First-principles data

With r2SCAN+D3(BJ), we obtain for a calcium-for-strontium substitution in SrGeOSe2 (P2_12_12_1, No. 19) (substitution level 1/8) (remark: doubtful: it includes the strain energy of another functional's geometry) a substitution energy of 0.37 eV. With HSE06 hybrid DFT, we obtain for La substituting for Ca in BaSrCa2Pt (P2/m) (1 in 12) (remark: doubtful: it includes the strain energy of another functional's geometry) a substitution energy of -0.17 eV. Calculations on a niobium-for-silicon substitution in thortveitite-type Sc2Si2O7 (substitution level 1/8) with DFT (PBEsol) yield a substitution energy of 2.62 eV. With HSE06 hybrid DFT, we obtain for an iron-for-manganese substitution in Cs2MnSnTe4 (P-1, No. 2) (substitution level 1/4) (remark: doubtful: it includes the strain energy of another functional's geometry) a substitution energy of 0.79 eV. Calculations on a sulfur-for-arsenic substitution in As2Te3 (P-1, No. 2) (substitution level 1/14) with MACE-MPA-0+D3(BJ) (machine-learned potential) yield a substitution energy of 0.49 eV. Calculations on Cu substituting for Ir (14-fold site) in RuIr2NiAl4 (P4mm) (1 in 8) with HSE06 hybrid DFT yield a substitution energy of 2.21 eV. Calculations on Li substituting for Zn (site 5 of 5) in Mg2Zn5S7 (R3m) (1 in 15) with PET-OMat-S+D3(BJ) (machine-learned potential) yield a substitution energy of 0.02 eV. Calculations on a cesium-for-rubidium substitution (5-fold site) in Rb2SiS3 (C2/m, No. 12) (substitution level 1/12) with PET-OMat-S (machine-learned potential) yield a substitution energy of -0.09 eV. With DFT (PBEsol), we obtain for an arsenic-for-germanium substitution (site 2 of 3) in SiGe (C2, No. 5) (substitution level 1/15) a substitution energy of 0.52 eV. Calculations on a titanium substitutional (site 2 of 2) in 4H-Ge (substitution level 1/32) with HSE06 hybrid DFT yield a substitution energy of 1.56 eV. Calculations on Sn substituting for Al (4-fold site) in SrAg2Al2 (Cmme) (1 in 12) with optB88-vdW (remark: doubtful: it includes the strain energy of another functional's geometry) yield a substitution energy of 0.12 eV. Calculations on a tin-for-silicon substitution in CaCo2SiGe (I4mm, No. 107) (substitution level 1/5) with optB86b-vdW (remark: doubtful: it includes the strain energy of another functional's geometry) yield a substitution energy of 1.33 eV. Calculations on a sulfur-for-phosphorus substitution in Be2GeSiP4 (I-4, No. 82) (substitution level 1/16) with HSE06 hybrid DFT (remark: doubtful: it includes the strain energy of another functional's geometry) yield a substitution energy of 0.72 eV. With HSE06 hybrid DFT, we obtain for a mercury-for-gallium substitution (9-fold site) in SrPt6Ga4 (P-6m2, No. 187) (substitution level 1/12) (remark: doubtful: it includes the strain energy of another functional's geometry) a substitution energy of 2.67 eV. With DFT (PBEsol), we obtain for S substituting for N in Ba2NH (P-3m1) (1 in 9) a substitution energy of -1.44 eV. With PET-OMat-S (machine-learned potential), we obtain for an antimony-for-ruthenium substitution in Ti4RuAlN2 (P-6m2, No. 187) (substitution level 1/4) a substitution energy of -0.06 eV. Calculations on a zirconium-for-tantalum substitution in TiTaV2Ge2 (P4mm, No. 99) (substitution level 1/4) with DFT-LDA (remark: doubtful: it includes the strain energy of another functional's geometry) yield a substitution energy of -0.81 eV. With HSE06 hybrid DFT, we obtain for W substituting for V (site 2 of 2) in V4InC2Sb (P-6m2) (1 in 16) a substitution energy of 1.20 eV. Calculations on Zr substituting for Ti (site 3 of 4) in WTi2C2Si (P3m1) (1 in 16) with r2SCAN meta-GGA (remark: doubtful: the cells may differ in a second way, such as a distortion that only some of them made, so their differences needn't come from the stated change) yield a substitution energy of 0.24 eV. Calculations on a zinc-for-indium substitution (4-fold site) in In3O4 (I4_1/amd, No. 141) (substitution level 1/12) with r2SCAN meta-GGA yield a substitution energy of -0.83 eV. Calculations on an arsenic-for-selenium substitution (site 2 of 2) in Ti3S4Se2 (P3m1, No. 156) (substitution level 1/8) with HSE06+D3(BJ) yield a substitution energy of 1.79 eV. With DFT (PBEsol), we obtain for an aluminum-for-magnesium substitution in CaMgGa2 (P4/mmm, No. 123) (substitution level 1/8) (remark: doubtful) a substitution energy of 0.30 eV. With r2SCAN meta-GGA, we obtain for a niobium-for-silicon substitution (site 1 of 2) in SiO2 (C2/c, No. 15) (substitution level 1/18) a substitution energy of 2.67 eV. With HSE06 hybrid DFT, we obtain for a zirconium-for-titanium substitution (14-fold site) in Ti4GeN2 (Cmcm, No. 63) (substitution level 1/24) a substitution energy of 0.45 eV. With PET-OMat-S (machine-learned potential), we obtain for a phosphorus-for-tellurium substitution (site 2 of 4) in Cd5Hg3Se2Te6 (Pmm2, No. 25) (substitution level 1/12) a substitution energy of 1.16 eV. With DFT-LDA, we obtain for As substituting for Sb in Mg2InSbN4 (Pmn21) (1 in 4) (remark: doubtful: it includes the strain energy of another functional's geometry) a substitution energy of -0.57 eV. Calculations on a lead-for-gallium substitution in MgLaPd2Ga (I-4m2, No. 119) (substitution level 1/5) with SG4 yield a substitution energy of 0.63 eV. With PET-MAD-S 1.6 (machine-learned potential), we obtain for Ru substituting for Zn in chalcopyrite ZnSnP2 (I-42d) (1 in 8) a substitution energy of 1.40 eV. With SevenNet-l3i5 (machine-learned potential), we obtain for In substituting for Ga in HfPtGa (P-62c) (1 in 12) a substitution energy of 0.64 eV. Calculations on an antimony-for-tellurium substitution (next to 2 Cd and 2 Mg) in MgCd2STe2 (Cm, No. 8) (substitution level 1/12) with DFT (PBEsol) (remark: doubtful) yield a substitution energy of 1.89 eV. With rMS-RPBEl, we obtain for an iodine-for-selenium substitution in Zn7S4Se3 (R3, No. 146) (substitution level 1/6) (remark: doubtful: it includes the strain energy of another functional's geometry) a substitution energy of 2.50 eV. With PET-OMat-S (machine-learned potential), we obtain for a platinum-for-silver substitution in AgInSe2 (R-3m, No. 166) (substitution level 1/7) a substitution energy of 0.40 eV.